Simulation summary

## Ba2LaWO6 (P21/c)
r2SCAN+U results
G: 43.6 GPa
Young's modulus: 118 GPa
Poisson ratio (ν): 0.35
calculated density: 7.17 g/cm³
modulus of hydrostatic compression: 128 GPa
elastic anisotropy index Aᵁ: 0.70